Calculated properties

## cubic indium sesquioxide, Mg_In–Zn_In pair, charge -1, spin 1/2, on the In site with 6 O at a mean 2.18 Å and the In site with 6 O at a mean 2.19 Å, about C1 symmetry, nucleus: O with 2 In at 2.17 to 2.26 Å and 1 Mg at 2.18 Å, with the most spin
DD-PBE0 on HSE06 geometries results
remark: this charge is never the stable one
¹⁷O isotropic hyperfine coupling constant: -45.9 MHz
axial component of the ¹⁷O hyperfine tensor, (A∥ − A_iso)/2: -126 MHz
electric quadrupole interaction constant eQV_zz/h of O-17: -14.0 MHz
Voronoi spin population of the atom: 0.854 electrons